Calculated properties

[MACE-MPA-0 (machine-learned potential)] B3Al2As5 in No. 5: incompressibility = 83 GPa
[PBE0] Mg3Al2N4 in No. 15, ε = +3% along [001], all other strain components zero: calculated minimum direct energy gap = 4.366 eV